Simulation summary

crystal & symmetry & system & method & remark & result \\
\hline
(10$\bar{1}$10) Pb$_{4}$GeTe$_{5}$ surface & R$\bar{3}$m & - & r2SCAN+rVV10 & the crystal distorts in a learned potential & semilocal EA 3.69 eV; ionization potential (semilocal DFT) 4.51 eV \\
LuInO$_{3}$ & Ibca & carriers: electrons & HSE & - & m$_{e}$* (HSE06, lightest direction) 0.33 m_e; HSE06 conduction-band effective mass in the heavy-mass direction 0.33 m_e; assured conduction-band density of states effective mass at the HSE06 level 0.32 m_e; HSE06 Fermi surface complexity factor for electrons 1; assured electron complexity factor (HSE06) 1; minimum vertical separation between the two lowest conduction bands near the CBM (HSE06) 2.58 eV \\